Calculated properties

## ZnSe, zirconium replacing zinc
HSE06 results
remark: a further charge may be stable
highest stable charge: 2 e
lowest stable charge: 0.00 e

## ceria (CeO2), tungsten replacing cerium
r²SCAN with HSE06 band edges results
remark: a further charge may be stable
highest stable charge: 2 e
lowest stable charge: 0.00 e

## Si2ON2 [#36], tin replacing silicon
r²SCAN with HSE06 band edges results
highest stable charge: 0.00 e
lowest stable charge: -2 e

## B-Ta2O5 [C2/c], interstitial Ag
HSE06 results
remark: a lower state may be missing; a charge may not be stable; the carriers may be the host's own; this method missed its lab check
highest stable charge: 5 e

## GaN, carbon replacing gallium
HSE06 results
remark: this method missed its lab check
highest stable charge: 1 e
lowest stable charge: 0.00 e

## ordered In0.125Al0.875N [#8], lithium interstitial defect, ordered alloy
HSE06 results
remark: a lower state may be missing; this method missed its lab check
highest stable charge: 1 e
lowest stable charge: 0.00 e

## trigonal LiNbO3, carbon replacing oxygen
DD-RSH-CAM results
remark: a further charge may be stable
highest stable charge: 4 e
lowest stable charge: -2 e

## 2H-WS2 [P63/mmc], N on S's site
DD-RSH-CAM results
remark: this method missed its lab check
highest stable charge: 0.00 e
lowest stable charge: -1 e

## Cu2O [#224], manganese replacing copper
HSE06 results
remark: a further charge may be stable; this method missed its lab check
highest stable charge: 1 e
lowest stable charge: 0.00 e

## cubic In2O3, boron replacing indium, Wyckoff 24d, CN = 6 (O), d_avg = 2.19 Å
HSE06 results
remark: the carriers may be the host's own; a charge may not be stable; a further charge may be stable
highest stable charge: 4 e

## GeAsSe [#52], oxygen interstitial defect
r²SCAN+rVV10 with HSE06 band edges results
remark: a lower state may be missing; a further charge may be stable
highest stable charge: 0.00 e
lowest stable charge: -2 e

## 2H-WSe2, fluorine replacing selenium
r²SCAN+rVV10 with HSE06 band edges results
remark: this method missed its lab check
highest stable charge: 1 e
lowest stable charge: -1 e